| Crystal | Case | Functional | Remark | Shift of the vacuum level by the adsorbate (relative to the adsorbate-free surface) [eV] |
|---|---|---|---|---|
| hydroxyl-covered monoclinic HfO2(-111) with OH densities of 2.3 nm⁻² (terminal) and 2.3 nm⁻² (bridging) | intact adsorbed CF4, at a coverage of 0.76/nm² | r²SCAN on r²SCAN+rVV10 geometries | - | -0.16 |
| non-crystalline Al2O3 carrying 7.2 fluorine atoms per nm² of surface | reacted HfCl4 (split into Cl3Hf (on F and O) and Cl (on Al)), at a coverage of 0.90/nm² | r²SCAN on r²SCAN+rVV10 geometries | one small patch, and a learned potential made the glass; the surface is metastable, as it has a lower form; other products may be lower | 0.05 |
| (101) surface of α-cristobalite SiO2 with a single-silanol density of 4.9 nm⁻² | adsorbed product of the step O-Ru(C5H5)* + N2H4 → O-Ru(NHNH2)* + CpH (earlier: RuCp2 binds at O-H and loses Cp as CpH), at a coverage of 0.61/nm² | r²SCAN on r²SCAN+rVV10 geometries | the product may have lower forms | -0.76 |
| β-Si3N4(0001) with 6.0 NH2 and 6.0 NH per nm² | intact adsorbed Br2, coverage 0.67 per nm² | r²SCAN on r²SCAN+rVV10 geometries | - | 0.85 |